First-principles data

With r2SCAN, we obtain for the Mg_Cu-B_i pair in Cu [Fm-3m] (108-site supercell, 2.90 Å apart, sharing 3 host neighbours, B beside 6 Cu) a nearest B–Cu separation of 1.94 Å.